First-principles data

Ba1 Co1 Cu1 F6 in #5, neutral native Cu interstitial, 27-atom simulation cell
functional: LC-ωPBE
theoretical E_gap (HOMO-LUMO): 5.757 eV
net μ_spin per cell: 11 μB
largest local magnetic moment (spin contribution): 2.703 μB

Ag4Cu in Cmcm, (100) surface, 4.0 Å film
functional: hybrid DFT (HSE06)
theoretical band gap Eg: 0.0 eV